Within rev-vdW-DF2//r2SCAN+rVV10, the etch step (*O)3SiF + CF4(g) → (*O)2SiF2 + *OCF3 (CF4 breaking the Si-O back bond) on a-SiO2 (4.1 F/nm²) (at the Si that starts bonded to F at 1.56, O at 1.61, O at 1.62 and O at 1.64 Å, whose 1.64 Å bond breaks, 1.45 nm² cell) (remark: not checked against measurements; one patch of a glass that a learned potential made; one site of one small amorphous model; the surface is metastable, as it has a lower form) is found to have an adsorption energy ΔE_ads of the unreacted species (more negative = more strongly bound) of -0.25 eV and an energy change on forming the product from the separated reactants of -1.33 eV.